[ωB97X-D3(BJ)] gaseous CH3N(CH3)SiH2SiHCl2: electric dipole moment = 1.68 D
[transition-state theory with Eckart tunneling on ωB97M-V//ωB97X-D3(BJ)] gas-phase formation of Nb(SiH₃)(CH₃)₃Cl and SiH₃Cl from Nb(CH₃)₃Cl₂ and Si₂H₆ by silylation (remark: not checked against measurements): high-pressure-limit log₁₀(reaction efficiency per collision) at 100 °C = -29.9, high-pressure-limit log₁₀(reaction efficiency per collision) at 200 °C = -24.9, high-pressure-limit log₁₀(reaction efficiency per collision) at 300 °C = -21.6, high-pressure-limit log₁₀(reaction efficiency per collision) at 400 °C = -19.3
[HSE06 hybrid DFT] wurtzite gallium(III) nitride, gallium vacancy (V_Ga), net spin 0 μB at charge +1 and 1 μB at charge 0, in a metastable form at charge 0 (remark: the spin is unsure; may be a broken-symmetry spin state): mass-weighted atomic displacement between the relaxed +1 and 0 charge states = 1.91 amu^½ Å, maximum displacement of any atom between the q = +1 and q = 0 geometries = 0.20 Å
[HSE06 ΔSCF on r2SCAN+rVV10 geometries] amorphous Al₂O₃ with 7.2 OH groups/nm², C atom (in C2H6In; bonded to 3 H and In; one of 2 alike) of reacted InMe3 (split into C2H6In (on O) and CH3 (on Al)), coverage 0.90 per nm² (remark: not checked against measurements; one small patch, and a learned potential made the glass; the surface is metastable, as it has a lower form; other products may be lower): E_B(C 1s) − E_B(C 1s, C bonded to 3 H and In in gas-phase InMe3) = -0.81 eV
[PBEsol on r2SCAN+rVV10 geometries] SrTiO₃ (perovskite, 4 f.u.) with 1 Sc-for-Ti and 1 Ta-for-Ti substitutions, lowest arrangement found, stress-free, space group P1, pseudocubic axes a ≤ b ≤ c (remark: not checked against measurements; its symmetry isn't settled): mean Z*_aa(O) = -2.92 e, average O Born charge Z* parallel to b = -2.92 e, mean Born effective charge Z*_cc of O = -3.01 e
[transition-state theory on rev-vdW-DF2//r2SCAN+rVV10] clean W(110), reaction HfI4 → HfI3* + I* at a full inhibitor layer of 3-hexyne (bound by hexyne → C6H9* + ½ H2; 3.4 per nm²), less one molecule per cell,, 1.48 nm² cell, gas at 10 Pa (remark: not checked against measurements; an unconfirmed saddle; with estimated vibrations): log10 of the site-normalised net rate (s⁻¹) at 150 °C, parallel reactions not considered = 4.0, log10 of the site-normalised net rate (s⁻¹) at 250 °C, parallel reactions not considered = 3.9, log10 of the site-normalised net rate (s⁻¹) at 350 °C, parallel reactions not considered = 2.4
[rev-vdW-DF2] PF₃(ads) on P-precovered Ir(111) with an P areal density of 5.0 × 10^14 cm⁻², 1.61 nm² cell (remark: this method missed its lab check on clean surfaces; the surface itself rearranges; the layer rearranges into a higher form than its reference, and a lower one may exist; the clean surface's cell may differ in width): adsorption energy penalty vs. the clean surface (positive = weaker binding) = 0.56 eV
[r2SCAN+rVV10] cell of 8 TiO₂ units in the α-PbO₂ structure with 1 Ti exchanged for Mg and 2 O for F, lowest arrangement found, stress-free, space group C2 (remark: not checked against measurements; the α-PbO2-type cell's phonons weren't tested): average bond length at the Ti sites = 1.931 Å, ECoN(Ti) = 5.4, average bond length at the Mg sites = 2.014 Å, ECoN(Mg) = 5.9
[r2SCAN+rVV10] perovskite SrTiO3 with 2 Ba for Sr in 8 formula units, one quasi-random cell, stress-free, space group Cm, pseudocubic axes a ≤ b ≤ c (remark: this method missed its lab check; the cell is polar, so this may be a frozen ferroelectric's response; omits the quantum motion that keeps real SrTiO3 non-polar): frequency of the soft mode polarized along a = 55 cm^-1, polar soft-mode frequency ω_SM along b = 97 cm^-1, soft-mode frequency along the c axis = 97 cm^-1, soft-mode dielectric strength normalised to the sum over all polar phonons (E ∥ a) = 0.98, fractional soft-mode contribution to ε_ion along b = 0.22, ratio of the soft-mode dielectric strength to the ionic permittivity along c = 0.22
[HSE06-D3(BJ)//r2SCAN+rVV10] otherwise clean Si(001)-2×1, with one Ge atom just under the site, reaction SiH2Cl* → SiH2* + Cl* (decomposition of an adsorbed fragment; the group's Cl moves to a surface Si atom that is three or more bonds from its site, and its Si atom bonds to a surface Si atom that is two bonds from its site) at the two atoms of one dimer (Si-SiH2Cl and Si-Cl), 2.36 nm² cell (remark: not checked against measurements): reaction energy to the product at the most stable site found = -0.86 eV
[rev-vdW-DF2 with HSE06 band edges] HfZrO4 [P-1], interstitial Fe, an ordered alloy, with the pure elements as reservoirs (remark: a lower state may be missing; not checked against measurements): energy of defect formation with the Fermi level at the gap centre = 2.08 eV, equilibrium charge state for a mid-gap Fermi level = 2 e
[r2SCAN on r2SCAN+rVV10 geometries] freestanding (0001)-oriented film of wurtzite ZnO (P63mc, 2 cation layers thick), 2×2 cell, with 2 × (F⁻ added on the positive face and H⁺ added on the negative face) per 36 Å² cell (remark: not checked against measurements; sensitive to the arrangement of H): electron potential energy in vacuum outside the positive polar surface minus that outside the negative one = 1.64 eV
[transition-state theory on r2SCAN+rVV10] bare Ru(0001), reaction Ru(EtCp)2 → C14H17Ru* + H* (by C-H scission; Ru(EtCp)2 = bis(ethylcyclopentadienyl)ruthenium) at a full inhibitor layer of (dimethylamino)trimethylsilane (bound by SiMe3(NMe2) → SiC5H14N* + ½ H2; 1.9 per nm²), 1.57 nm² cell, gas at 10 Pa (remark: not checked against measurements; assumes that the H is carried off; from a constrained structure, not a true saddle; the inhibitors move aside, over an unknown barrier; the top may be a constrained point on the way into the layer; with estimated vibrations): log10 of the site-normalised net rate (s⁻¹) at 150 °C, parallel reactions not considered = -1.0, log10 of the site-normalised net rate (s⁻¹) at 250 °C, parallel reactions not considered = -1.3, log10 of the site-normalised net rate (s⁻¹) at 350 °C, parallel reactions not considered = -1.4
[HSE06 hybrid DFT] anatase titania, oxygen vacancy paired with an aluminum-for-titanium substitution (V_O–Al_Ti), in its lowest form at each charge (remark: the supercell may bias an open shell's anisotropy; not checked against measurements): change in defect formation energy at -1% strain under uniaxial stress along [100] for charge state +2, most favorable orientation, Fermi level at the VBM = -79 meV
[B3LYP-D4/C-PCM] the first transition state in the aqueous cleavage of the Hf-N bond of Hf(NH2)3-NHHf(NH2)3 (a cluster model of a nitrogen-rich nitride of Hf) by H2O2 (keeping its O-O bond), 3 further explicit waters, etchant at 1 mol/L, a path on which the metal first binds the new group; at this point: Hf-O forms: Hf–N distance to the leaving group = 2.272 Å, imaginary-mode frequency ν_i (magnitude) = 76 cm^-1, internuclear distance of the nascent Hf–O bond = 3.346 Å, attack angle relative to the bond to the leaving group = 94 deg
[ωB97M-V/SMD//B3LYP-D4 with no outer waters] aqueous [Au(C2H9N2)(OH)]⁺, linear, singlet, ligand bound by 1 amine N, protonated at amine N; ligand, in any protonation state: ethylenediamine: HOMO level = -9.649 eV, LUMO eigenvalue (state may have diffuse character) = 0.950 eV, continuum solvation energy = -386.6 kJ/mol, electric dipole moment μ (centre-of-mass origin) = 19.75 D
[r2SCAN+rVV10] zinc-blende indium(III) phosphide [F-43m], iron-for-indium substitution (Fe_In): Bader charge of the Fe atom in charge state 0 = 0.96 e, Bader charge of the Fe atom in charge state -1 = 0.84 e
[PBEsol on r2SCAN+rVV10 geometries] Sc in place of Al paired with O in place of N at the 180° domain wall on (21-30) in wurtzite AlN, an IDB* with a kink every 2½ cells, whose step moves those kinks, charge +1, defect at (0.333, 0.667, 0) and (0.333, 0.667, 0.5) of the non-polar parent's cell, one defect per 82 Å² of wall (remark: not checked against measurements; uncorrected for its images' field, which can attract the wall): E_bind (defect–wall, positive when attractive) = 0.149 eV, absolute domain-to-domain energy difference of the defect = 0.261 eV
[rev-vdW-DF2] α-quartz SiO2(0001) with 9.7 geminal silanols per nm², ordered monolayer of the aminosilane C12H29NSi (O-H* + R-SiMe2(NMe2) → O-SiMe2R* + HNMe2, R = octyl), 3.25 molecules per nm², 2 per cell: tail gauche bond count = 0 per cell, mean molecule–substrate bond count = 1 per molecule, average length of the bonds between the molecule's silicon and surface oxygen = 1.69 Å
[r2SCAN+rVV10] otherwise hydrogen-terminated Si(110) surface, loss peak (mostly the Si-H stretch of SiH bonded to three Si) in the infrared difference spectrum (after less before, reacting groups only, field normal to the surface, 20 cm-1 line width) of the step SiH2Cl2(g) → SiHCl2* + H* (at two bonded surface atoms (bare Ge and bare Ge)), 1.3 nm² cell (remark: the product may have lower forms): vibrational frequency in the harmonic approximation = 2140 cm^-1
[ωB97M-V/SMD//B3LYP-D4 with 12 explicit outer waters] [WO₂F₃(H₂O)]⁻ + HF = [WOF₄(OH)]⁻ + H₂O (aqueous) (remark: not checked against measurements, and ωB97M-V/SMD's mean absolute error on binding constants is 1.8 log units): logarithm of the equilibrium constant (log_10 K) at 25 °C = -2.1, standard Gibbs free energy of reaction at 25 °C = 11.7 kJ/mol
[r2SCAN+rVV10] one Mg atom on free-standing monolayer 1H-WSe2 with one W vacancy (remark: this method missed its lab check): binding energy at the most stable site, relative to the free atom (positive = bound) = 4.99 eV, energy at the most stable site relative to bulk Mg = -3.17 eV, energy relative to an adatom on the pristine sheet at its deepest site = -4.72 eV
[RPBE//rev-vdW-DF2] CO on the Si-terminated PtSi(011) surface (axes b < a < c) (remark: the same calculation in rev-vdW-DF2 missed its lab check): energy of adsorption (negative = exothermic) = -0.34 eV, formation energy w.r.t. CH₄(g) + H₂O(g) + H₂(g) = 2.38 eV
[r2SCAN+SOC + Boltzmann transport] Rh₂CaGe₂ [I4/mmm] (remark: the same calculation in r2SCAN missed its lab check): phonon-limited electrical resistivity along a at 295 K = 16.9 micro-ohm cm, phonon-limited electrical resistivity along c at 295 K = 8.95 micro-ohm cm, phonon-limited electrical resistivity at 295 K, averaged over directions = 13.1 micro-ohm cm